Crystal; Symmetry; Case; Method; Remark; Binding energy to the dislocation (positive if they attract, Fermi level 0.1 eV above the valence band) [eV]; Binding energy to the dislocation (positive if they attract, Fermi level 0.65 eV above the valence band) [eV]
GaSb (gallium(III) antimonide); F-43m; C_Sb at the Sb core of the 30° Shockley partial dislocation, Burgers vector 1/6⟨112⟩, line along ⟨110⟩, glide plane (111), core structure: glide set, with its core atoms paired along the line, one defect per 17.3 Å of line; HSE06 on r2SCAN geometries; "the same calculation in r2SCAN missed its lab check in Si; includes the potential of a charged line, which depends on the cell; an electronic state is unsure"; 0.64; 0.64